{"compound": "bare θ-TaN(0001), ending in Ta", "system": "surface Ta atom (bonded to 3 N, and to Cl and Hf of the adsorbate; 0.1 Å above the adsorbate-free surface's top heavy atom) beside reacted HfCl4 (split into Cl2Hf (on Ta) and 2 × Cl (on Ta)), surface coverage 1.12 nm⁻²", "method": "r²SCAN ΔSCF on r²SCAN+rVV10 geometries", "remark": "its lab check passed, but had no case like this; the surface is metastable, as it has a lower form; other products may be lower", "Ta 4f7/2 BE shift from the substrate signal [eV]": -0.62, "Ta 4f7/2 XPS shift due to initial-state effects, measured from the substrate's own peak [eV]": -0.19, "final-state relaxation term in BE(Ta 4f7/2) − BE(substrate Ta 4f7/2) [eV]": -0.43}
{"compound": "(0001) face of beta-Si3N4 bearing 6.0 NH2 and 6.0 NH species per square nanometre", "system": "Ta atom (in C8H21N3Ta; bonded to 3 N, and to N of the surface) of the adsorbed product of the step N-Ta(NtBu)(NEt2)2* + NH3 → N-Ta(NtBu)(NH2)(NEt2)* + HNEt2 (earlier: Ta(NtBu)(NEt2)3 binds at N-H and loses NEt2 as HNEt2), surface coverage 0.67 nm⁻²", "method": "HSE06 ΔSCF on r²SCAN+rVV10 geometries", "remark": "not checked against measurements; the product may have lower forms; less sure for a transition metal in a compound", "core-level Ta 4f7/2 binding-energy shift (relative to Ta bonded to 4 N in gaseous Ta(NtBu)(NEt2)3) [eV]": -0.41}
{"compound": "hydroxyl-terminated α-Al2O3(0001) at a bridging OH coverage of 15.3 nm⁻²", "system": "Ta atom (in a molecule with no bond to the surface; bonded to 5 N) of intact adsorbed Ta(NMe2)5, surface coverage 0.73 nm⁻²", "method": "r²SCAN ΔSCF on r²SCAN+rVV10 geometries", "remark": "not checked against measurements; less sure for a transition metal in a compound", "ΔBE of Ta 4f7/2 vs. 5-fold N-coordinated Ta in gas-phase Ta(N(CH3)2)5 [eV]": -0.65, "initial-state part of the Ta 4f7/2 shift (relative to Ta bonded to 5 N in gaseous Ta(NMe2)5) [eV]": -0.04, "final-state (screening) part of the Ta 4f7/2 shift (relative to Ta bonded to 5 N in gaseous Ta(NMe2)5) [eV]": -0.61}